crystal; symmetry; method; remark; ⟨d_NN⟩ (Zn site, 6-fold coordination) [Å]
ZnGaS₂Cl; P2/m, no. 10; DFT-PBE; -; 2.585
zinc pyroarsenate; C2/m, no. 12; DFT-PBEsol; -; 2.109
Pb₂ZnS₂Se; Cm, no. 8; DFT-PBE; doubtful: the cell's symmetry or starting geometry may have kept it from a lower structure; 2.803
Li3Co2ZnO6; C2/m; DFT-PBEsol; -; 2.063
zinc zirconate; R3c, no. 161; DFT-PBE; doubtful; 2.211